DFT results

FeCo3Al2 (space group P-3m1, #164) by DFT-r2SCAN => bulk modulus B_0 192 GPa
AuIn3O6 (space group P-1, #2) by DFT-r2SCAN => mean atomic volume 12.4 Å³ per atom
rock-salt KF(100)/monoclinic Sc2Si2O7(110) by r²SCAN+rVV10 with HSE06 band edges => VBO (film relative to the substrate) -2.01 eV, CBO (film relative to the substrate) 0.00309 eV
Co2Sn3S3 (space group R-3, #148) by DFT-r2SCAN => magnetic moment per atom 0.00 Bohr magnetons per atom